DFT results

| Compound | Symmetry | Functional | Debye temperature from elastic wave velocities [K] |
|---|---|---|---|
| Sc2InSbO6 | R3 | DFT-r2SCAN | 471.3 |